DFT results

* a-InGaZnO$_4$ cooled at a rate of 3 × 10¹² K/s, O atom (bonded to 1 In, 2 Ga and 1 Zn at 1.87 to 2.30 Å), non-defective cell, melt-quench realization 2: HSE06 on r2SCAN geometries (remark: such values missed their lab check; a learned potential made the glass) ¹⁷O QCC (C_Q) -4.04 MHz
* amorphous indium gallium zinc oxide with an atomic ratio of In:Ga:Zn = 5:1:3, O atom (bonded to 2 In and 2 Zn; 3.45 Å from the defect) at interstitial H (charge -1; as H on metal; nearest metals Zn at 1.7 Å, In at 1.8 Å, Zn at 2.6 Å, Zn at 3.1 Å and Ga at 3.2 Å): LAK on r2SCAN geometries (remark: such values missed their lab check; a learned potential made the glass; usually not the lowest form at this charge) ¹⁷O QCC (C_Q) 3.00 MHz
* amorphous ternary oxide containing indium and gallium in a mole ratio of 3 to 1, O atom (bonded to 2 In and 1 Ga at 1.85 to 2.14 Å), non-defective cell, melt-quench realization 1: HSE06 on r2SCAN geometries (remark: such values missed their lab check; a learned potential made the glass) ¹⁷O QCC (C_Q) 6.35 MHz
* amorphous ternary oxide containing indium and gallium in a mole ratio of 2 to 1, O atom (bonded to 1 In and 2 Ga at 1.81 to 2.08 Å), non-defective cell, melt-quench realization 1: DFT-r2SCAN (remark: such values missed their lab check; a learned potential made the glass) ¹⁷O QCC (C_Q) 4.86 MHz, electric-field-gradient (EFG) asymmetry η 0.33
* amorphous indium gallium zinc oxide with an atomic ratio of In:Ga:Zn = 1:2:1, O atom (bonded to 1 In and 2 Ga; to 2 In and 1 Ga without the defect; 1.84 Å from the defect) at an O vacancy holding one H (charge -1; as H on metal; the missing O was bonded to 1 In, 1 Ga and 1 Zn; nearest metals In at 2.0 Å, Zn at 2.1 Å, Ga at 2.6 Å, Ga at 3.2 Å and Zn at 3.5 Å): HSE06 on r2SCAN geometries (remark: such values missed their lab check; a learned potential made the glass; metals trap two of the electrons, and in HSE06 such forms are almost never as stable as charge +1; includes a lasting rearrangement of the glass) ¹⁷O QCC (C_Q) 3.02 MHz
* amorphous indium gallium zinc oxide with an atomic ratio of In:Ga:Zn = 1:1:2, O atom (bonded to 4 Zn; 3.38 Å from the defect) at an O vacancy holding two H (charge +2; as one H on metal and a hydroxyl; the missing O was bonded to 2 In and 2 Zn; nearest metals Zn at 1.8 Å, In at 2.1 Å, In at 2.4 Å, Zn at 3.0 Å and Ga at 3.4 Å): DFT-r2SCAN (remark: such values missed their lab check; a learned potential made the glass) ¹⁷O QCC (C_Q) 2.03 MHz, electric-field-gradient (EFG) asymmetry η 0.44
* amorphous Ga-Zn oxide (Ga:Zn = 2:1), O atom (bonded to 2 Ga and 1 Zn; 2.89 Å from the defect) at an O vacancy (charge 0; the missing O was bonded to 3 Ga; nearest metals Ga at 1.4 Å, Ga at 1.6 Å, Ga at 2.3 Å, Ga at 3.4 Å and Zn at 3.4 Å): HSE06 on r2SCAN geometries (remark: such values missed their lab check; a learned potential made the glass) ¹⁷O QCC (C_Q) 5.81 MHz
* amorphous In-Ga-Zn oxide (In:Ga:Zn = 1:1:4), O atom (bonded to 2 In, 1 Ga and 1 Zn; 3.99 Å from the defect) at an O vacancy holding one H (charge +1; as H on metal; the missing O was bonded to 1 In and 3 Zn; nearest metals Zn at 1.9 Å, Zn at 1.9 Å, Zn at 1.9 Å, In at 2.4 Å and Zn at 3.4 Å): DFT-r2SCAN (remark: such values missed their lab check; a learned potential made the glass) ¹⁷O QCC (C_Q) 1.78 MHz, electric-field-gradient (EFG) asymmetry η 0.48
* amorphous In$_2$O$_3$ (a-In$_2$O$_3$), O atom (bonded to 3 In; 3.08 Å from the defect) at an O vacancy holding one H (charge +1; as H on metal; the missing O was bonded to 3 In; nearest metals In at 2.0 Å, In at 2.2 Å, In at 2.5 Å, In at 3.2 Å and In at 3.7 Å): LAK on r2SCAN geometries (remark: such values missed their lab check; a learned potential made the glass) ¹⁷O QCC (C_Q) 4.88 MHz
* amorphous ternary oxide containing indium and gallium in a mole ratio of 1 to 2, O atom (bonded to 3 Ga; 2.57 Å from the defect) at an O vacancy holding two H (charge 0; as two H on metals; the missing O was bonded to 4 Ga; nearest metals Ga at 1.6 Å, Ga at 2.1 Å, Ga at 2.3 Å, Ga at 2.3 Å and Ga at 3.2 Å): DFT-r2SCAN (remark: such values missed their lab check; a learned potential made the glass) ¹⁷O QCC (C_Q) 5.39 MHz, electric-field-gradient (EFG) asymmetry η 0.69
* amorphous indium gallium zinc oxide with an atomic ratio of In:Ga:Zn = 3:1:2, O atom (bonded to 3 In and 1 Ga; to 2 In and 1 Ga without the defect; 3.07 Å from the defect) at interstitial H (charge +1; as a hydroxyl; nearest metals In at 2.6 Å, In at 2.6 Å, In at 2.7 Å, In at 3.1 Å and In at 3.3 Å): LAK on r2SCAN geometries (remark: such values missed their lab check; a learned potential made the glass) ¹⁷O QCC (C_Q) 4.18 MHz
* amorphous ternary oxide containing indium and zinc in a mole ratio of 1 to 5, O atom (bonded to 4 Zn at 1.92 to 2.06 Å) (the higher in coupling of 2 such), non-defective cell, melt-quench realization 1: LAK on r2SCAN geometries (remark: such values missed their lab check; a learned potential made the glass) ¹⁷O QCC (C_Q) 1.42 MHz
* amorphous ternary oxide containing indium and zinc in a mole ratio of 1 to 1, O atom (bonded to 2 In and 2 Zn at 2.00 to 2.29 Å), non-defective cell, melt-quench realization 4: HSE06 on r2SCAN geometries (remark: such values missed their lab check; a learned potential made the glass) ¹⁷O QCC (C_Q) -2.69 MHz
* amorphous Ga2O3, O atom (bonded to 4 Ga; 3.46 Å from the defect) at interstitial H (charge -1; as H on metal; nearest metals Ga at 1.6 Å, Ga at 2.5 Å, Ga at 2.6 Å, Ga at 2.8 Å and Ga at 3.7 Å): DFT-r2SCAN (remark: such values missed their lab check; a learned potential made the glass; usually not the lowest form at this charge; includes a lasting rearrangement of the glass) ¹⁷O QCC (C_Q) 2.77 MHz, electric-field-gradient (EFG) asymmetry η 0.68
* amorphous ternary oxide containing gallium and zinc in a mole ratio of 1 to 1, O atom (bonded to 2 Ga and 1 Zn; to 1 Ga and 2 Zn without the defect; 1.85 Å from the defect) at an O vacancy (charge 0; the missing O was bonded to 2 Ga and 1 Zn; nearest metals Ga at 1.4 Å, Zn at 1.8 Å, Ga at 2.1 Å, Ga at 3.3 Å and Zn at 3.3 Å): DFT-r2SCAN (remark: such values missed their lab check; a learned potential made the glass) ¹⁷O QCC (C_Q) 4.00 MHz, electric-field-gradient (EFG) asymmetry η 0.07
* amorphous ternary oxide containing indium and zinc in a mole ratio of 1 to 3, O atom (bonded to 1 In and 3 Zn; to 1 In and 4 Zn without the defect; 3.30 Å from the defect) at an O vacancy holding two H (charge +2; as one H on metal and a hydroxyl; the missing O was bonded to 1 In and 3 Zn; nearest metals Zn at 1.9 Å, Zn at 1.9 Å, In at 2.4 Å, Zn at 2.5 Å and Zn at 3.0 Å): DFT-r2SCAN (remark: such values missed their lab check; a learned potential made the glass) ¹⁷O QCC (C_Q) 2.15 MHz, electric-field-gradient (EFG) asymmetry η 0.73
* amorphous ternary oxide containing gallium and zinc in a mole ratio of 1 to 5, O atom (bonded to 2 Ga and 1 Zn; 2.91 Å from the defect) at an O vacancy (charge 0; the missing O was bonded to 2 Ga and 1 Zn; nearest metals Ga at 1.4 Å, Ga at 1.6 Å, Zn at 1.7 Å, Zn at 3.3 Å and Zn at 3.4 Å): HSE06 on r2SCAN geometries (remark: such values missed their lab check; a learned potential made the glass) ¹⁷O QCC (C_Q) 5.74 MHz
* amorphous In-Ga-Zn oxide (In:Ga:Zn = 2:1:2), O atom (bonded to 3 In; 3.14 Å from the defect) at an O vacancy (charge 0; the missing O was bonded to 1 In, 1 Ga and 2 Zn; nearest metals Zn at 1.5 Å, Ga at 1.7 Å, In at 1.9 Å, Zn at 2.6 Å and Zn at 3.6 Å): LAK on r2SCAN geometries (remark: such values missed their lab check; a learned potential made the glass; the sign means little, as η is near 1) ¹⁷O QCC (C_Q) -3.12 MHz
* amorphous ternary oxide containing gallium and zinc in a mole ratio of 5 to 1, O atom (bonded to 3 Ga; 2.56 Å from the defect) at an O vacancy holding two H (charge 0; as two H on metals; the missing O was bonded to 2 Ga and 2 Zn; nearest metals Zn at 1.8 Å, Ga at 2.0 Å, Ga at 2.1 Å, Zn at 2.3 Å and Ga at 3.3 Å): HSE06 on r2SCAN geometries (remark: such values missed their lab check; a learned potential made the glass) ¹⁷O QCC (C_Q) 6.19 MHz
* amorphous ternary oxide containing indium and gallium in a mole ratio of 1 to 5, O atom (bonded to 3 Ga; 3.21 Å from the defect) at interstitial H (charge -1; as a hydroxyl; nearest metals Ga at 2.6 Å, Ga at 2.6 Å, Ga at 2.7 Å, Ga at 2.8 Å and Ga at 2.8 Å): HSE06 on r2SCAN geometries (remark: such values missed their lab check; a learned potential made the glass; metals trap two of the electrons, and in HSE06 such forms are almost never as stable as charge +1; includes a lasting rearrangement of the glass) ¹⁷O QCC (C_Q) 4.83 MHz
* amorphous indium gallium zinc oxide with an atomic ratio of In:Ga:Zn = 4:2:3, O atom (bonded to 1 In, 1 Ga and 1 Zn; 3.37 Å from the defect) at interstitial H (charge -1; as a hydroxyl; nearest metals Zn at 2.7 Å, Ga at 2.7 Å, Zn at 2.7 Å, In at 2.8 Å and In at 3.0 Å): HSE06 on r2SCAN geometries (remark: such values missed their lab check; a learned potential made the glass; metals trap two of the electrons, and in HSE06 such forms are almost never as stable as charge +1; includes a lasting rearrangement of the glass) ¹⁷O QCC (C_Q) 5.50 MHz
* amorphous In-Ga-Zn oxide (In:Ga:Zn = 2:1:1), O atom (neighbours Ga at 1.91 Å (which has 5 O), In at 2.08 Å (4 O), In at 2.25 Å (6 O), In at 2.43 Å (5 O); 3.39 Å from the defect) at an O vacancy holding one H (charge +1; as H on metal; the missing O was bonded to 3 In and 1 Zn; nearest metals In at 1.9 Å, In at 2.2 Å, In at 2.3 Å, Ga at 3.5 Å and Zn at 3.5 Å): HSE06 on r2SCAN geometries (remark: such values missed their lab check; a learned potential made the glass; includes a lasting rearrangement of the glass) ¹⁷O QCC (C_Q) -2.83 MHz, electric-field-gradient (EFG) asymmetry η 0.38
* amorphous ternary oxide containing indium and gallium in a mole ratio of 1 to 1, O atom (bonded to 2 In and 1 Ga; 2.73 Å from the defect) at an O vacancy holding one H (charge -1; as H on metal; the missing O was bonded to 4 In; nearest metals In at 2.1 Å, In at 2.3 Å, In at 2.3 Å, In at 2.6 Å and Ga at 3.1 Å): HSE06 on r2SCAN geometries (remark: such values missed their lab check; a learned potential made the glass; it may ionize in a larger cell; metals trap two of the electrons, and in HSE06 such forms are almost never as stable as charge +1) ¹⁷O QCC (C_Q) 6.18 MHz
* amorphous indium gallium zinc oxide with an atomic ratio of In:Ga:Zn = 5:1:6, O atom (bonded to 3 In and 1 Zn at 1.94 to 2.25 Å), non-defective cell, melt-quench realization 3: r2SCAN with semicore states (remark: such values missed their lab check; a learned potential made the glass; the sign means little, as η is near 1) ¹⁷O QCC (C_Q) -1.91 MHz